DFT results

1. triclinic KHg2AuBr8 in P-1: r2SCAN+rVV10 Hg NQCC (absolute value) 497 MHz, position of the highest-frequency peak in the mercury NQR spectrum 249 MHz, gold electric field gradient (Vzz) -5.19 ×10²¹ V/m², quadrupole asymmetry parameter for gold 0.85, Au NQCC (absolute value) 68.7 MHz, position of the highest-frequency peak in the gold NQR spectrum 38.3 MHz
2. orthorhombic NbV2MoTe8 in Pmm2: r2SCAN+rVV10 universal elastic anisotropy index 2.1
3. monoclinic SrIrO3 in C2/c, 193Ir Mössbauer spectrum: r2SCAN Ir quadrupole splitting 4.02 mm/s, iridium electric field gradient (Vzz) 25.5 ×10²¹ V/m², quadrupole asymmetry parameter for iridium 0.39
4. tetragonal Ni2CuAgN in P4/mmm: r2SCAN (remark: metallic, and in good metals electrons carry most of the heat) Pugh's ductility index (B/G) 2.68, longitudinal acoustic velocity 5.65 km/s, shear sound velocity 2.82 km/s, average speed of sound 3.17 km/s, Debye characteristic temperature 422 K, minimum lattice thermal conductivity 1.3 W m-1 K-1
5. tetragonal Y4Mg3Fe in P4/mmm: r2SCAN resistivity–mean free path product along the worst axis 50.1 ×10⁻¹⁶ Ω m²
6. 1L-HfSe2 contacted by W(111): r2SCAN+rVV10 vacuum level shift on adding the 2D layer 0.537 eV
7. Co2Ni3Rh2 in C2/m: r2SCAN + SOC orbital moment per Co atom for M ∥ [0.42 0 1] 0.091 μ_B, orbital moment per Rh atom for M ∥ [0.42 0 1] 0.050 μ_B, m_orb(Rh) for M ∥ b 0.051 μ_B
8. monoclinic Na2HgMnCl6 in P21/c: r2SCAN+U Hg NQCC (absolute value) 58.2 MHz, position of the highest-frequency peak in the mercury NQR spectrum 32.7 MHz
9. rhombohedral SnSb2Te4 in R-3m, 121Sb Mössbauer spectrum: r2SCAN+rVV10 Mössbauer quadrupole coupling of antimony 0.19 mm/s, antimony electric field gradient (Vzz) -0.44 ×10²¹ V/m², quadrupole asymmetry parameter for antimony 0.00
10. orthorhombic La4IrTe3 in Cmmm: r2SCAN+rVV10 iridium electric field gradient (Vzz) -40.7 ×10²¹ V/m², quadrupole asymmetry parameter for iridium 0.22, Ir NQCC (absolute value) 803 MHz, position of the highest-frequency peak in the iridium NQR spectrum 405 MHz
11. cubic CoNiCuGa in F-43m: r2SCAN + SOC orbital moment μL of Ga with magnetisation parallel to [1 −1 1] -0.002 μ_B, orbital moment μL of Ga with magnetisation parallel to [110] 0.001 μ_B
12. triclinic IrP3O9 in P-1, electrons: HSE06 + SOC maximum S²σ/τ at 600 K 9.2 ×10¹⁰ W/(m K² s), maximum S²σ/τ at 900 K 9.1 ×10¹⁰ W/(m K² s)